Au$_{3}$PdSn$_{3}$ (space group R$\bar{3}$) | rev-vdW-DF2 | DOS within ~0.4 eV of E$_{F}$: 0.393 states/eV per atom
NaLiAuF6 (space group P-31c) | PBEsol+U | theoretical E$_{gap}$: 0.00 eV
K$_{2}$SnI$_{6}$ (space group P2$_{1}$/c) | DFT-r2SCAN | relative total energy (Fm$\bar{3}$m phase taken as zero): -35.84 meV per atom
SnCdTeSe (space group P4/mmm) | DFT-PBEsol | volume per atom: 26.7 A^3/atom
Pd$_{2}$AuIn$_{4}$ (space group C2/m) | DFT-PBEsol | lattice parameter along the a axis: 7.271 Å | lattice parameter b: 4.278 Å | c-axis lattice parameter: 9.818 Å | density: 9.755 g/cc | mean nearest-neighbour distance: 2.725 Å | conventional-cell β: 104.3 degrees
Mo$_{2}$WAl (space group P4/mmm) | RPA@r2SCAN | formation energy: 0.03 eV per atom
Sc$_{5}$PSe$_{4}$ (space group I4/m), uniaxially strained by +1.6% along [100] | DFT-HSE06 | DOS within ~0.2 eV of E$_{F}$: 0.292 states/eV per atom
Co3NiSe4S4 (space group C2/m) | r2SCAN+rVV10 | DOS within ~0.4 eV of E$_{F}$: 0.529 states/eV per atom